Si(110), H-capped at every top Si atom, with Cl in place of 4.8 H per nm², reaction H(surface) + 1/2 Cl2(g) → Cl(surface) + 1/2 H2(g), in-plane supercell area: 1.25 nm2 by rev-vdW-DF2//r2SCAN+rVV10 (remark: r2SCAN+rVV10 missed its lab check on metals) -> mean reaction energy (from zero up to this coverage) -1.66 eV